crystal; system; method; remark; result
(0001) twin grain boundary in WC-structured MoP; -; r²SCAN; -; "shortest Mo–Mo interatomic distance 3.18 Å; min. Mo-P interatomic distance, d_min 2.44 Å; shortest P–P interatomic distance 3.17 Å"
dangling bond on a Si atom with two Si-Ge bonds and one Si-O bond near the interface of a HfO2/SiO2 gate stack on Si0.75Ge0.25(001) pseudomorphically strained to Si; 0.4 Å into the Si0.75Ge0.25 from interface 4, the lower (001) face of Si0.75Ge0.25 against SiO2, total charge 0, reaction: among the atoms of Si-Cl + H2O, a step that breaks Si-Cl and forms Si-O, Hf-Cl and Cl-H; HSE; "one path at one site in one model; a more direct path may be much lower; the reactants have a lower arrangement; not checked against measurements"; barrier for the forward reaction 0.36 eV
(0001)-oriented Ru with a (2×2) superstructure of hcp-bound O (one O per four surface Ru atoms); "reaction SiMe3(NMe2) → C5H14NSi* + H* (by C-H scission, on the surface's metal atoms; SiMe3(NMe2) = (dimethylamino)trimethylsilane), supercell area of 1.01 nm²"; r2SCAN+rVV10; this method missed its lab check on barriers; "activation barrier from the adsorbed state 0.51 eV; transition-state energy relative to the separated reactants -0.70 eV"
a 5-atom Al cluster on Ti(0001); unreacted with the surface; r2SCAN+rVV10; "this method missed its lab check; a larger cell may hold a lower, longer shape; the slab's magnetism may be an artefact"; energy of the heaped or upright form less the flat-lying form 1.34 eV
SrTiO3(001) (tetragonal phase, TiO2 termination, no adsorbates); "etch step *OH + *OH → *O + H2O(g) (H2O forming from OH and a neighbouring OH; once the site has reacted with 2 HF), cell area 1.21 nm²"; r2SCAN+rVV10; -; lower bound on the barrier's imaginary frequency along the reaction coordinate at the transition state 409 cm⁻¹
a 4-atom Cu cluster on bare hexagonal La2O3(0001); lowest form found, unreacted with the surface; GGA-PBEsol; the same calculation in r2SCAN+rVV10 missed its lab check; "energy released per atom when isolated adatoms aggregate into the cluster (positive if exothermic) 1.34 eV; E_(N−1) + E1 − EN (adsorbed clusters and isolated adatom) 2.03 eV; E/atom above the bulk metal 1.49 eV; mean adsorption energy per atom relative to free atoms (positive = exothermic) 2.59 eV; energy to split into supported clusters of 2 and 2 atoms 1.45 eV"
H3PO4 attack on Si(OH)3-F with Si–F cleavage in water; 3 additional explicit water molecules, 1 M etchant, associative mechanism; ωB97M-V/SMD//B3LYP-D4; this method missed its lab check; "gas-phase electronic term ΔE‡_gas of the Gibbs energy of activation at 25 °C -100.3 kJ mol⁻¹; continuum solvation contribution to ΔG‡ at 25 °C 97.4 kJ mol⁻¹; ΔZPE‡ at 25 °C 10.7 kJ mol⁻¹; thermal enthalpy contribution to the Gibbs free energy of activation at 25 °C -7.3 kJ mol⁻¹; entropy term (-TΔS) of the free energy barrier at 25 °C 69.0 kJ mol⁻¹"
surface reaction CH3CH2CH3(ads) → CH3CH2CH2(ads) + H(ads) on C49-TiSi2(021) with Si termination (lattice parameters a < c < b); -; harmonic transition-state theory on RPBE//rev-vdW-DF2; the reactant is unbound in this method, so this means little; "decadic logarithm of the forward rate coefficient in s⁻¹ at 200 °C -5.4; decadic logarithm of the forward rate coefficient in s⁻¹ at 300 °C -2.3; decadic logarithm of the forward rate coefficient in s⁻¹ at 400 °C -0.2"